At the r²SCAN level, Cr at the Σ13 (431)[1̄11] symmetric tilt grain boundary in bcc Mo (substituting on the most compressed Mo site, one solute atom per 1.01 nm²) (remark: this method missed its lab check) shows a segregation energy from a substitutional site in bulk Mo (negative if bound) of -0.49 eV.